DFT results

Formula, Functional, Segregation energy ΔE_seg vs. bulk [eV], Electron Schottky barrier shift ΔφBn [eV]
"S substituting for Si on the film side of the interface between Si and amorphous Ti0.50Si0.50 (sample 8, site 13, coordinated by 6 Ti and 1 Si)", HSE06+SOC, -2.69, 0.032
"carbon dopant replacing germanium at site 6 of plane 1, next to 1 Ti, 1 Ge and 2 Si atoms, in an amorphous Ti0.50(Si,Ge)0.50 contact to Si0.5Ge0.5 (wide sample 6)", HSE06+SOC, -0.62, -0.071
"As for Si in plane 5 (site 1, with 4 Si as neighbours) at a contact of amorphous Ti0.50Si0.50 on Si, sample 11", HSE06+SOC, -0.31, -0.656
"In substituting for Si in plane 3 (site 4, 4 Si neighbors) at the a-Ti0.33Si0.67/Si interface, sample 2", "r2SCAN (VASP, unrelaxed, k points: 2, spin orbit: False)", -0.93, 0.530